Simulation summary

formula & space group & theory & result \\
\hline
(NO2)IrF6 & Cmmm, orthorhombic & r2SCAN+rVV10 shifted to the HSE06 gap & calculated onset above band gap 0.01 eV; onset of direct absorption at 10 per μm 3.24 eV; direct absorption at 589 nm 1.6 per μm; efficiency of an ideal solar cell 0.5 μm thick by direct absorption 6.1 % \\
RbGaAs2O7 & P-1, triclinic & r2SCAN+SOC & valence spin splitting 0.00 meV; valence spin splitting coefficient α 0.00 eV Å; conduction spin splitting 0.00 meV; conduction spin splitting coefficient α 0.00 eV Å \\
C6H8Cu2Mo3N6O10 & P-1, triclinic & r2SCAN+rVV10 & energy above hull 174 meV/atom; cohesive energy 5.02 eV/atom; density 3.17 g/cm³ \\
V14WMo & Cmmm, orthorhombic & r2SCAN & elastic constant (C11) 274 GPa; elastic constant (C12) 99.8 GPa; elastic constant (C13) 116 GPa; elastic constant (C22) 230 GPa; elastic constant (C23) 154 GPa; elastic constant (C33) 239 GPa \\
Ba3Pt2Zn9 & Immm, orthorhombic & r2SCAN & calculated band gap with spin-orbit coupling 0.00 eV \\
Pd8SiTe2 & C2/m, monoclinic & r2SCAN & states at Fermi level with spin-orbit coupling 0.34 per eV per atom \\
LaCuOTe & P4/nmm, tetragonal & r2SCAN & mean Bader charge (La) 2.02 e; mean Bader charge (Cu) 0.23 e; mean Bader charge (O) -1.36 e; mean Bader charge (Te) -0.89 e \\
Ag2SeS3 & Cc, monoclinic & r2SCAN & mean Bader charge (Ag) 0.45 e; mean Bader charge (Se) 0.61 e; mean Bader charge (S) -0.51 e \\